TiMnO4 in P2/c, monoclinic / HSE06 (remark: not the ground state) / maximum atom-resolved spin moment: 2.725 Bohr magnetons
monoclinic aluminum niobate in C2/m, monoclinic, Hf-on-Al substitution (Hf(Al)), 1 in 6 / r2SCAN (remark: doubtful) / maximum atom-resolved spin moment: 0.318 Bohr magnetons
CrGeO4 in I4_1md, tetragonal, (110) surface plane, 8.8 Å film / HSEsol / maximum atom-resolved spin moment: 1.947 Bohr magnetons
EuCl2 in Pnma, (010) surface, 4.4 Å film / HSE03 / maximum atom-resolved spin moment: 6.931 Bohr magnetons
Ca6CoNiMn2O12 in R32, rhombohedral / PBEsol (remark: not the ground state) / maximum atom-resolved spin moment: 2.580 Bohr magnetons / mixing energy relative to Ca3CoMnO6 and Ca3NiMnO6 in the R-3c structure: 0.360 meV per atom
VPtSe3Te in Pm, sheet, 1 layer / HSE06+D3(BJ) / maximum atom-resolved spin moment: 1.341 Bohr magnetons
Gd2GeO5 in P2_1/c, monoclinic / OFR2 / maximum atom-resolved spin moment: 6.653 Bohr magnetons
In2V2O7 in C2/m / vdW-DF-cx / maximum atom-resolved spin moment: 0.929 Bohr magnetons
Ga5Al2Sb7 in R3m, rhombohedral, neutral Ga vacancy (V(Ga)) (site 4 of 5), 42-atom cell / r2SCAN / maximum atom-resolved spin moment: 0.137 Bohr magnetons
ferrous pseudobrookite (iron dititanate), (001) surface plane, 20.0 Å film / r2SCAN / maximum atom-resolved spin moment: 3.543 Bohr magnetons
CrZn4, (110)-oriented film, about 13 Å thick ({210} on the underlying cubic axes), with Cd for the outermost Zn / PBEsol (remark: doubtful: the result may have an error that comes from the set-up or the analysis) / maximum atom-resolved spin moment: 3.316 Bohr magnetons
Pb2RuBiO6 in P2_1/c, monoclinic, (001) surface plane, 4.2 Å film / r²SCAN+rVV10 (remark: not the ground state) / maximum atom-resolved spin moment: 0.182 Bohr magnetons
Rb2MnHgCl6 in R-3, rhombohedral / PBEsol (remark: not the ground state) / maximum atom-resolved spin moment: 4.304 Bohr magnetons
Na2UO3 in C2/m, (010) surface, 5.1 Å film / r2SCAN / maximum atom-resolved spin moment: 1.191 Bohr magnetons
CuAsF5 in C2/c, sheet, 2 layers / HSE06+D3 (remark: not the ground state) / maximum atom-resolved spin moment: 0.829 Bohr magnetons
cadmium ferrite in I4_1/amd, tetragonal / PBEsol+SOC / maximum atom-resolved spin moment: 3.740 Bohr magnetons / maximum magnitude of the site-projected orbital moment: 0.033 Bohr magnetons